Calculated properties

[r2SCAN meta-GGA] low-density amorphous InGaZnO4 (4.75 g/cm³), O atom (neighbours In at 2.06 Å (which has 4 O), In at 2.16 Å (5 O), Zn at 2.16 Å (4 O), In at 2.34 Å (6 O); 2.42 Å from the defect) at an O vacancy (charge +2; the missing O was bonded to 2 In and 2 Zn; nearest metals Zn at 1.9 Å, Zn at 2.3 Å, In at 2.3 Å, In at 3.0 Å and Zn at 3.3 Å) (remark: such values missed their lab check; a learned potential made the glass; the structure isn't a minimum in HSE06; includes a lasting rearrangement of the glass): quadrupole coupling C_Q of ¹⁷O = 1.95 MHz, field-gradient asymmetry η = 0.56